Calculated properties

tetragonal Cd3SnTe4 [P4/mmm, no. 123], Sb_{Sn}, site fraction 1/4 / r2SCAN meta-GGA (remark: doubtful: the cell's symmetry or starting geometry may have kept it from a lower structure) / mean distance from the doped site to its 6 nearest neighbours 3.070 Å